Computed values

When gaseous WCl5(NCMe) (name: (acetonitrile)pentachlorotungsten) is calculated with ωB97M-V//ωB97X-D3(BJ), the W 5d share of the orbital emptied by vertical ionization is 61 %, the Cl 3p share of the orbital emptied by vertical ionization is 34 % and the root-mean-square radius of the orbital emptied by vertical ionization is 1.8 Å.